DFT results

(100) surface of MgO, initially bare, where 0.7 O per nm² are each replaced by 2 F, recoil ejection of F from the surface, outermost F atom with 2 F-Mg bonds to the surface, 7.186 eV recoil along the outward surface normal, 1.41 nm² cell, 0 K, single trajectory by r2SCAN molecular dynamics → mag. moment on the F (atomic spheres, 6.42 fs) 0.00 Bohr magnetons, mag. moment on the F (atomic spheres, 13.35 fs) 0.00 Bohr magnetons, mag. moment on the F (atomic spheres, 19.68 fs) 0.00 Bohr magnetons, mag. moment on the F (atomic spheres, 27.95 fs) 0.00 Bohr magnetons, mag. moment on the F (atomic spheres, 35.35 fs) 0.00 Bohr magnetons
fluorinated monoclinic HfO2(001), with 7.6 bridging F per nm², then modified (added HF: 0.9 per nm²), recoil ejection of F from the surface, individual trajectory of fluorine recoiling perpendicularly outward from the very top of the slab, initial kinetic energy 8.155 eV, 1 F–Hf bond to the surface, 0 K, 1.06 nm² cell by r2SCAN molecular dynamics (remark: the fragment may still share charge with the slab where its flight was stopped) → mag. moment on the F (atomic spheres, 6.09 fs) 0.00 Bohr magnetons, mag. moment on the F (atomic spheres, 12.93 fs) 0.00 Bohr magnetons, mag. moment on the F (atomic spheres, 19.37 fs) 0.00 Bohr magnetons, mag. moment on the F (atomic spheres, 28.06 fs) 0.00 Bohr magnetons, mag. moment on the F (atomic spheres, 37.06 fs) 0.00 Bohr magnetons, mag. moment on the F (atomic spheres, 47.56 fs) 0.26 Bohr magnetons
initially bare Ge(100), with buckled dimers (p(2×2)), then modified (added HF: 1.6 per nm²), recoil ejection of F from the surface, kick along the outward normal to the F atom, which has 1 F-Ge bond to the surface and is outermost, 1.28 nm² cell at 0 K, one trajectory after a recoil of 5.227 eV by r2SCAN molecular dynamics → mag. moment on the F (atomic spheres, 7.75 fs) 0.00 Bohr magnetons, mag. moment on the F (atomic spheres, 16.65 fs) 0.00 Bohr magnetons, mag. moment on the F (atomic spheres, 27.15 fs) 0.34 Bohr magnetons, mag. moment on the F (atomic spheres, 40.65 fs) 0.46 Bohr magnetons, mag. moment on the F (atomic spheres, 55.65 fs) 0.51 Bohr magnetons